DFT results

Q: What does HSE06 at r2SCAN's lattice give for interstitial C next to interstitial O in 4H-SiC [P63mc] (4H polytype, charge +1, Cs symmetry)?
A: The mean separation of the defect's carbon atom from 2 neighbouring carbon atoms is 1.455 angstrom and the bond length r(O–C) in the defect centre is 1.452 angstrom.